[r2SCAN] AlWO₄(100) (space group C2/m, no. 12): surface energy γ = 1.72 J m⁻²
[r2SCAN] CaMgSi (space group Pnma), (100) surface: surface energy γ = 0.91 J m⁻²
[PBE] AuCu3-type LuGa₃(100): surface energy γ = 1.00 J m⁻²
[r2SCAN] NaGa₄(100) (space group I4/mmm, no. 139): surface energy γ = 0.66 J m⁻²
[r2SCAN+rVV10] Ba₃PtN(102̄) (space group P2₁/c, no. 14): surface energy γ = 0.42 J m⁻²
[r2SCAN] SrBeSi(101̄1) (space group P6₃/mmc, no. 194): surface energy γ = 1.08 J m⁻²
[PBE] LaAg2In (space group Fm-3m), (111) surface: surface energy γ = 0.89 J m⁻²
[PBE] CsBa₄Au₅(021) (space group Cmcm, no. 63): surface energy γ = 0.31 J m⁻²
[r2SCAN] fluorite-type copper dialuminide(110): surface energy γ = 1.45 J m⁻²
[r2SCAN] PdPtSi(100) (space group Pnma, no. 62): surface energy γ = 1.55 J m⁻²
[r2SCAN+rVV10] Ba₃OTe(100) (space group Pnma, no. 62): surface energy γ = 0.32 J m⁻²
[r2SCAN] Pd₄P(112) (space group P4̄2₁c, no. 114): surface energy γ = 1.38 J m⁻²
[PBE] CaZrNb₂N₄(011̄8) (space group R3̄m, no. 166): surface energy γ = 1.00 J m⁻²
[r2SCAN] YAuSi(101̄2) (space group P6₃/mmc, no. 194): surface energy γ = 1.22 J m⁻²
[r2SCAN] Ti2Fe3OsSi2 (space group R3m), (11-20) surface, no spin: surface energy γ = 2.90 J m⁻²
[r2SCAN+rVV10] RbLaPt₄(100) (space group F4̄3m, no. 216), another cut: surface energy γ = 1.23 J m⁻²
[r2SCAN] Ca₂LaMg₄Ge₄(011) (space group Immm, no. 71): surface energy γ = 0.68 J m⁻²
[r2SCAN] B2 PdBe (space group Pm-3m), (211) surface: surface energy γ = 1.92 J m⁻²
[r2SCAN] CsNi2Sb2 (space group I4/mmm), (001) surface, another cut, no spin (remark: perhaps lowered by a distortion): surface energy γ = 0.46 J m⁻²
[r2SCAN] NaAuSn (space group Pnma), (111) surface: surface energy γ = 0.57 J m⁻²
[r2SCAN+rVV10] Zr₂TaNb(010) (space group Immm, no. 71): surface energy γ = 1.82 J m⁻²
[PBE] lithium persulfide(100) (space group Fm3̄m, no. 225): surface energy γ = 0.25 J m⁻²
[PBE] BaCuSb(0001) (space group P6₃/mmc, no. 194): surface energy γ = 0.70 J m⁻²
[r2SCAN] AcNiAl(202̄1) (space group P6̄2m, no. 189), no spin: surface energy γ = 1.00 J m⁻²
[r2SCAN+rVV10] BaIn2As2 (space group P63/mmc), (10-10) surface: surface energy γ = 0.69 J m⁻²
[r2SCAN] LiRh(0001) (space group P6̄m2, no. 187), another cut: surface energy γ = 1.68 J m⁻²
[r2SCAN] Lu2O2S (space group P-3m1), (01-11) surface: surface energy γ = 0.87 J m⁻²
[r2SCAN] LaCu₂(101̄2) (space group P6/mmm, no. 191): surface energy γ = 1.13 J m⁻²
[r2SCAN] BaPtSi (space group P213), (100) surface: surface energy γ = 1.05 J m⁻²
[r2SCAN] TiGeSb(112) (space group P4/nmm, no. 129): surface energy γ = 1.17 J m⁻²
[r2SCAN+rVV10] TlBePS4 (space group I-4), (110) surface (remark: perhaps lowered by a distortion): surface energy γ = 0.26 J m⁻²
[PBE] inverse perovskite Ba₃PbO(100): surface energy γ = 0.52 J m⁻²